compound; symmetry; case; functional; remark; result
In2AlSb2As; P3m1; neutral V_Sb (next to 4 In), supercell size: 24 atoms; PBEsol; -; "average outward relaxation of the first-neighbor shell around the defect -0.234 Å; maximum host-atom displacement Δr_max 0.476 Å"
ferroelectric LiTaO3; -; (11-20) face, 5.2 Å thick film; revPBE; -; EA 2.12 eV
AsTaO4; Pnna; -; LDA; doubtful: it includes the strain energy of another functional's geometry; enthalpy of formation -2.45 eV per atom
Sn4C3Ge; R3m; -; r²SCAN; doubtful: it includes the strain energy of another functional's geometry; enthalpy of formation 0.74 eV per atom
RbH2CdOI3; Cc; N_O, substituted fraction x = 1/4; HSE06@PBE; -; "calculated width of the largest electronic gap close to EF 2.999 eV; calculated ε(lowest unoccupied) − ε(highest occupied) 2.999 eV; total spin magnetic moment of the cell 1 Bohr magnetons; largest on-site spin moment 0.278 Bohr magnetons"
ZrMoS4; P-6m2; Br substituting for S (next to 3 Zr), 1 in 16; PBE+D3(BJ); -; substitution energy E_sub -0.36 eV
NiTeSe; P3m1; Cl_Te, substituted fraction x = 1/9; r²SCAN; doubtful: it includes the strain energy of another functional's geometry; substitution energy E_sub -0.44 eV
FePtPd2Ni2; C2; (100) face, 6.5 Å thick film; PBEsol; -; "mean nearest-neighbour (NN) spacing 2.536 Å; distance between the top and bottom atomic planes of the slab 4.453 Å; closest atom–atom distance 2.509 Å"
AgBiAsCl; R3m; isolated sheet, 1-layer; PBE+D3(BJ); doubtful; ionization potential 3.96 eV
ordered NiGe0.5Si0.5; P21/m; -; PBE; -; enthalpy of formation -0.40 eV per atom
CrBr2; C2/m; isolated sheet, 2 layers thick; r2SCAN+rVV10; not the ground state; cleaving energy 0.21 J m⁻²
TaMo4; I4/m; -; rev-vdW-DF2; -; mean density of states in a window of roughly ±0.2 eV centred on EF 0.486 states/eV per atom
NbMoS2Se2; P3m1; -; r2SCAN+D3(BJ); -; mean density of states in a window of roughly ±0.4 eV centred on EF 0.397 states/eV per atom
TiRh; R-3m; (11-20) face, 7.3 Å thick film; PBEsol; -; vacuum work function 3.93 eV
1T-HfS2; P-3m1; isolated sheet, 3 layers thick; PBE+D3(BJ); -; harmonic average of the effective mass of holes over crystal directions 0.278 mₑ
NiCdSn2; P-3m1; (10-10) surface, 11.0 Å film; PBEsol; -; vacuum work function 4.28 eV